Calculations on Co3 Ir5 (space group P4/mmm) with HSE06 yield a calculated band gap of 0.00 eV.